Simulation summary

* kesterite Cu2ZnSiS4 (#82): HSE06 computed band gap 3.03 eV; vs experiment: Cu2ZnSiS4 (wurtz-stannite, Pmn21): band gap 2.99 eV (indirect, E perpendicular to c, extrapolated to 0 K)
* theta-TaN (P-6m2): optB86b-vdW density of states within about 0.4 eV of the Fermi level 0.057 states/eV per atom
* ZnIn5As5Sb (#42), middle pair: GGA-PBEsol (remark: doubtful: the reference from which the result counts may be unsound) interaction energy of the pair (negative for attraction) -0.072 eV
* tungsten silicide (W2Si) (#162): r²SCAN reflectance at 589 nm 49.50 %, refractive index at 589 nm 4.481, refractive index at 193 nm 1.610, extinction coefficient at 193 nm 2.651
* barium tantalum oxide (BaTa2O6) (#162), (11-20) surface plane, 8.0 Å film: r²SCAN mean distance to the nearest neighbour 2.004 Å, distance between the film's outermost nuclei 7.439 Å, shortest distance between two atoms 1.786 Å
* MgGa2GeN4 (100) surface (#121), 9.2 Å film: GGA-PBEsol electron affinity 5.86 eV
* Ba-Pd-Au compound BaPd2Au (#166), (10-10) surface plane, 4.0 Å film: r²SCAN density of states within about 0.2 eV of the Fermi level 0.423 states/eV per atom
* sodium vanadium fluoride (NaVF4) (#14), (001) surface plane, 7.3 Å film: GGA-PBEsol electron affinity 3.99 eV
* HfVS2Te2 (#10), free-standing 2D crystal, 2 layers: rev-vdW-DF2 magnetic moment 0.20 μB per atom
* In2NP (P3m1), neutral H interstitial, 36-atom cell, from the pure elements: MACE-MPA-0 (machine-learned potential) formation energy -0.48 eV
* magnesium scandium gold silicide (MgScAu2Si2) (#187), neutral Au-on-Sc antisite defect (AuSc), 24-atom cell, from the pure elements: PET-OMat-S (machine-learned potential) formation energy 2.79 eV
* D019 Co3Pt (0001) surface, 6.1 Å film: r²SCAN surface energy 2.04 J/m²
* Al2SbBi, slab model of the (110) surface, about 9 Å thick, with As for the outermost Bi: HISS ionization energy 5.42 eV
* D019 Ti3In (P63/mmc), Y substituting for In, 1 in 6: r²SCAN substitution energy 2.30 eV
* cobalt aluminum fluoride (CoAlF6) (#148): PET-OMat-S (machine-learned potential) volume 11.9 Å³ per atom
* β-SeO2, Cr atom occupying a Se lattice site (CrSe) (site 2 of 2), 1 in 8: r2SCAN+rVV10 (remark: doubtful) substitution energy -2.50 eV
* cobalt aluminum chloride (CoAlCl6), Rh atom occupying a Co lattice site (RhCo) in a sheet, 1 in 4: HSE06 computed widest gap near the Fermi level 3.329 eV, computed gap between filled and empty levels 3.329 eV
* Hf-Cu compound Hf5Cu3 (#123): BLYP density of states within about 0.4 eV of the Fermi level 0.757 states/eV per atom
* potassium tungsten sulfide (K3WS4) (#217), neutral S-on-W antisite defect (SW), 32-atom cell: r2SCAN-L density of states within about 0.4 eV of the Fermi level 0.421 states/eV per atom
* zirconium niobium carbide (Zr5NbC5) (#12): r2SCAN+D3(BJ)-ATM density of states within about 0.4 eV of the Fermi level 0.315 states/eV per atom
* MoSeTe (#44), As atom occupying a Se lattice site (AsSe) (site 2 of 2), 1 in 8: r2SCAN+rVV10 substitution energy 1.40 eV
* Nb-Pd-Bi compound Nb2Pd9Bi (#123), neutral Pd vacancy defect (VPd) (site 4 of 4), 24-atom cell, from the pure elements: r2SCAN+SOC (remark: doubtful: it includes the strain energy of another functional's geometry) formation energy 1.34 eV
* Ru-Co compound Ru5Co3 (#156), (11-20) surface plane, 4.0 Å film: r²SCAN density of states within about 0.2 eV of the Fermi level 1.034 states/eV per atom, spin polarisation near the Fermi level -12.42 %, largest spin moment on one atom 2.180 μB
* Sr2GaSbP (P21/m), (010) surface, 6.6 Å film: HSE06 computed band gap 0.00 eV